Calculated properties

Task: estimate the DFT (r2SCAN) result for Sr2HfO4 (space group Pbam).
Answer: ΔHf -3.41 eV per atom

Q: What does DFT (r2SCAN) give for TiMnCo3Sn2 (space group R-3m)?
A: The net spin moment is 0.58 μB/atom.

Task: estimate the DFT (r2SCAN) result for Na(BH4)2 (space group P-3m1).
Answer: net spin moment 0.09 μB/atom

Q: What does a learned potential (on structures that it relaxed and DFT didn't) give for Ta4WSi3 (space group I4/mcm) (ion: Cu, by: interstitial, directions: 1)?
A: The migration energy of interstitial copper from a machine-learned potential is 0.56 eV.